Calculated properties

crystal  symmetry  system  theory  result
AlBN$_2$  Pmc2$_1$  ε$_{biax}$ = +0.5% in the (001) plane  r2SCAN meta-GGA  lattice constant a 2.839 Å; lattice constant b 5.028 Å; lattice constant c 4.542 Å; density 3.371 g/cm³; mean distance to the nearest neighbour 1.663 Å; shortest distance from B to its first shell of neighbours 1.559 Å
Mg$_4$PtAgGe$_2$  P$\bar{6}$m2  -  optB86b-vdW  computed band gap 0.0 eV
CaZn$_2$WO$_6$  R3  -  r2SCAN meta-GGA  volume 12 Å³/atom
Cd5SSe2Te2  I4mm  -  DFT (PBEsol)  volume 24 Å³/atom
TaMoIr$_{10}$  C2/m  -  WC  density of states within about 0.4 eV of the Fermi level 0.681 states/eV per atom
ordered Ta$_{0.5}$Nb$_{0.5}$Pt  C2/m  ε$_{biax}$ = +2.4% in the (001) plane  PET-MAD-S 1.6 (machine-learned potential)  lowest optical phonon at the zone centre (negative if imaginary) 67.54 cm⁻¹
LuZnNO  P4/mmm  -  DFT (PBEsol)  lowest optical phonon at the zone centre (negative if imaginary) -124.6 cm⁻¹
SrCa4CdSe6  C2/m  -  DFT (PBEsol)  hole mass (harmonic mean over directions) 0.400 m_e; shear modulus (Hill average) 30.25 GPa; Young's modulus (Hill average) 76.18 GPa; highest zone-centre vibration of the computed cell 231.8 cm⁻¹; Poisson's ratio (Hill average) 0.259; longitudinal speed of sound in a polycrystal 4.539 km/s